- wurtzite GaN in P63mc, Mn on Ga's site next to a vacancy of N, charge 0, spin 5/2, about Cs symmetry, nucleus: Ga with 4 N at 1.92 to 1.97 Å, 3.25 Å from the atom with the most spin, mean of 2 alike: DD-PBE0 on HSE06 geometries ⁶⁹Ga quadrupole coupling constant -8.46 MHz, Voronoi spin population of the atom 0.007 electrons